Simulation summary

Calculations on the (0 1 0) Al15VTe8S16 surface (space group No. 7) with r²SCAN yield a r²SCAN adsorption energy E_ads of molecularly adsorbed NH3 of -1.64 eV.
With r²SCAN, we obtain for the (1 0 1) YNiSn surface (space group No. 62) a r²SCAN adsorption energy E_ads of molecularly adsorbed NH3 of -1.09 eV.
With r²SCAN, we obtain for the (10-10) Co3Ga surface (space group No. 194) a r²SCAN adsorption energy E_ads of molecularly adsorbed NH3 of -0.62 eV.
With r²SCAN, we obtain for the (1 0 1) HfTi3C3N surface (space group No. 6) a r²SCAN adsorption energy E_ads of molecularly adsorbed NH3 of -0.93 eV.
Calculations on the (11-20) Sc3GeS2 surface (space group No. 182) with r²SCAN yield a r²SCAN adsorption energy E_ads of molecularly adsorbed NH3 of -1.26 eV.
Calculations on the (1 1 0) Ti5Se4 surface (space group No. 87) with r²SCAN yield a r²SCAN adsorption energy E_ads of molecularly adsorbed NH3 of -0.99 eV.
Calculations on the (0 0 1) Ti4TaC5 surface (space group No. 87) with r²SCAN yield a r²SCAN adsorption energy E_ads of molecularly adsorbed NH3 of -0.89 eV.
Calculations on the (1 1 1) Ca2NiSi3 surface (space group No. 69) with r²SCAN yield a r²SCAN adsorption energy E_ads of molecularly adsorbed NH3 of -0.76 eV.
With r²SCAN, we obtain for the (1 1 0) TiFe2Ni8Ga4Ge surface (space group No. 123) a r²SCAN adsorption energy E_ads of molecularly adsorbed NH3 of -1.38 eV.
Calculations on the (3 1 0) Y4GaZrS4 surface (space group No. 87) with r²SCAN yield a r²SCAN adsorption energy E_ads of molecularly adsorbed NH3 of -0.93 eV.
Calculations on the (02-21) Th3As3Te surface (space group No. 161) with r²SCAN yield a r²SCAN adsorption energy E_ads of molecularly adsorbed NH3 of -1.16 eV.
Calculations on the (1 0 0) Sr3Cu2In3 surface (space group No. 12) with r²SCAN yield a r²SCAN adsorption energy E_ads of molecularly adsorbed NH3 of -0.76 eV.